Computed values

Within PBEsol, Sc substituting for Ti in ZrTiC2 (space group R-3m) (1 in 7) is found to have a substitution energy of 0.99 eV.
NbWC2 (space group P4/mmm) was studied in PBEsol, where its density of states within about 0.2 eV of the Fermi level equals 0.402 states/eV per atom and its mean Fermi velocity equals 8.166 10⁵ m/s.
L1₁-ordered PtCu (11-20) (film thickness 5.5 Å) was studied in MACE-MPA-0 (machine-learned potential), where its surface energy equals 1.82 J/m2.
triclinic CaAlGa3O7 (space group P1) was studied in PBE, where its electron effective mass equals 0.38 m_e.
Neutral interstitial Cu (Cu_i) in monoclinic BaSrCd4P4 (space group C2/m) (pure-element reservoirs, 30-atom supercell) was studied in PBEsol, where its formation energy equals 1.61 eV.
A neutral native Sn interstitial (Sn_i) in stannite Cu2CoSnS4 (pure-element reservoirs, 32-atom supercell) was studied in MACE-MPA-0 (machine-learned potential), where its formation energy equals 1.87 eV.
Within PBEsol, a two-dimensional (2D) nanosheet of Mg3Br5Cl is found to have an ionization potential of 7.35 eV.
Within LDA, As substituting for Se (As_Se) in NiAs-type FeSe (As doping level: 25%) is found to have a density of states within about 0.4 eV of the Fermi level of 1.200 states/eV per atom, a spin polarisation near the Fermi level of -36.73 %, a net spin moment of the cell of 7.266 μB and a largest spin moment on one atom of 2.060 μB.